Calculated properties

Cr2LaSr3O8 (Amm2) by r2SCAN -> largest spin moment on one atom 2.680 μB
WNiPb2O6 (Fm-3m), +1% uniaxial strain along [001] by PBEsol -> largest spin moment on one atom 1.587 μB, energy relative to the unstrained cell 0.520 meV/atom, uniaxial stress, positive in tension 1.500 GPa
Mn2PCl (P4mm), on the lattice of Mn2AsCl by TPSS -> largest spin moment on one atom 3.657 μB
FeCrBr6, nanosheet, -0.8% biaxial strain in its plane by PBE (remark: not the ground state) -> largest spin moment on one atom 3.796 μB, energy relative to the unstrained cell 0.579 meV/atom, mean in-plane stress, positive in tension -0.267 N/m
VMnTl2F7 (Imma) by PBE+U -> largest spin moment on one atom 4.690 μB
NaBe3NiF9 (P-6c2) by r2SCAN -> largest spin moment on one atom 1.790 μB
CrZnAg2F7 (Imma) by r2SCAN -> largest spin moment on one atom 2.880 μB
Gd2CF2 (P-3m1) by WC -> largest spin moment on one atom 6.914 μB
Co3FeHf2 (P63/mmc) by PBE -> largest spin moment on one atom 1.910 μB
Rh2Ni7Cu19 (P4mm) by PBE -> largest spin moment on one atom 0.660 μB
alpha′-V2NaO5 by PBE0 -> largest spin moment on one atom 0.624 μB
Cu10EuP4 (C2/m) by PBE+U -> largest spin moment on one atom 6.710 μB
weberite-type AlNiNa2F7 by LDA -> largest spin moment on one atom 1.675 μB [expt.: AlNiNa2F7 (phase not stated): ordered moment 1.1 μB (for Ni, 4.2 K, neutron diffraction)]
NbCoCaO5 (C2/c) by r2SCAN -> largest spin moment on one atom 2.950 μB
MoSrN2 (P4/nmm), at 20 GPa by PBEsol (remark: doubtful) -> largest spin moment on one atom 0.498 μB
TaFeO4 (C2/m) by LDA -> largest spin moment on one atom 3.928 μB [expt.: TaFeO4 (P42/mnm): ordered moment 2.96 μB (for Fe, 77 K)]